formula	space group	case	method	remark	result
GeIn4STe6	P-3m1	on the lattice of GeAs4STe6	r2SCAN+rVV10	without LO-TO splitting	highest phonon wavenumber at q = 0 (without LO–TO splitting) 215 cm⁻¹
WNa<sub>3</sub>O<sub>3</sub>F<sub>3</sub>	R3, rhombohedral	-	r2SCAN	-	elastic modulus C<sub>33</sub> 73.19 GPa; elastic modulus C<sub>44</sub> 29.36 GPa; Hill-averaged Poisson ratio 0.276; polycrystalline P-wave velocity 4.448 km s⁻¹; aggregate shear-wave velocity V<sub>S</sub> 2.475 km s⁻¹; Debye temperature Θ<sub>D</sub> from the average sound velocity 347.4 K
chalcopyrite beryllium silicon nitride	I-42d, tetragonal	(100)-plane biaxial strain: -0.75%	PBEsol on HSE06 bands+SOC	-	out-of-plane electron mobility at room temperature under in-plane strain 1729 cm² V⁻¹ s⁻¹; direction-averaged hole drift mobility at room temperature 90.69 cm² V⁻¹ s⁻¹; in-plane averaged hole mobility μ<sub>h</sub> (strained plane, T = 300 K) 97.99 cm² V⁻¹ s⁻¹; μ<sub>h</sub> (300 K, perpendicular to the strained plane) 76.09 cm² V⁻¹ s⁻¹
SnIr<sub>3</sub>Ti<sub>3</sub>Li<sub>3</sub>Si<sub>2</sub>	Imm2, orthorhombic	-	HSE06	-	atomic volume 13.8 Å3/atom
Ta<sub>2</sub>HfC<sub>2</sub>	Immm, orthorhombic	-	PBEsol	-	enthalpy of formation -0.75 eV per atom
AgCNS	C2/c, monoclinic	-	HSE06	-	calculated smallest direct gap 3.832 eV
Y2Se2Te	Immm	-	PBEsol	-	low-frequency dielectric constant 16.6
ordered Hg<sub>0.5</sub>Zn<sub>0.5</sub>Se	Cm, monoclinic	at a pressure of 4 GPa	MN12-SX	-	calculated smallest direct gap 1.005 eV
Al<sub>2</sub>GaAs<sub>2</sub>Sb	Cm, monoclinic	-	evGW0@r2SCAN	-	calculated band-gap energy 1.80 eV
tetragonal barium peroxide	-	[110] axis strained uniaxially by -0.75%	CHGNet 0.3.0 (machine-learned potential)	-	ΔE vs. the undeformed cell 0.394 meV per atom; uniaxial stress σ (positive in tension) -0.925 GPa
nisbite (nickel diantimonide)	-	-	PBEsol+DMFT	-	largest long-lived d-shell local moment in the paramagnetic state 0.046 μB; largest unscreened (instantaneous) d-shell local moment 0.979 μB; quasiparticle mass enhancement factor m*/m<sub>b</sub> 1.107
ordered Mg<sub>0.75</sub>Cd<sub>0.25</sub>O	Cmmm, orthorhombic	-	SG4	-	one-third of the trace of the high-frequency dielectric tensor 3.902; long-wavelength index of refraction (isotropic average) 1.975